Compound, Space group, Method, Result
Sc3VC4, "Immm, orthorhombic", r2SCAN, maximum atomic magnetic moment μ_max 1.00 μ_B; saturation magnetic polarisation Js 0.00 T; absolute DOS spin polarization at EF 0.00 %; ferromagnetic stabilization energy relative to the lowest competing magnetic order -52 meV per magnetic atom
TiOBr, Pmmn, r²SCAN+D4, maximum atomic magnetic moment μ_max 0.66 μ_B; saturation magnetic polarisation Js 0.00 T; ferromagnetic stabilization energy relative to the lowest competing magnetic order -13 meV per magnetic atom
TiMoN2, "P6_3/mmc, hexagonal", r²SCANh, maximum atomic magnetic moment μ_max 0.27 μ_B; saturation magnetic polarisation Js 0.19 T
Sr2Cu3O5, "Cmmm, orthorhombic", r2SCAN, maximum atomic magnetic moment μ_max 0.50 μ_B; saturation magnetic polarisation Js 0.00 T